First-principles data

In_Si near the interface of an a-SiO₂ layer on a-InGaZnO₄ (model #2), d = 0.3 Å from interface 1 into a-SiO₂, local coordination 4 × O
functional: HISS
remark: one site in one model; the same calculation in HSE06 missed its lab check
trap energy E_T − E_V for the 0/-1 transition, with respect to the a-InGaZnO₄ valence band: 1.22 eV

nitrogen on the oxygen site near the interface of a-Al₂O₃ on a-InGaZnO₄, within non-crystalline Al₂O₃, 2.7 Å from interface no. 1
functional: TASK
remark: one site in one model; includes a wider rearrangement of the stack; an unsure charge correction; its depth differs with its charge; the same calculation in HSE06 missed its lab check
trap energy E_T − E_V for the +5/+4 transition, with respect to the a-InGaZnO₄ valence band: 0.70 eV
trap energy E_T − E_V for the +4/-1 transition, with respect to the a-InGaZnO₄ valence band: 0.86 eV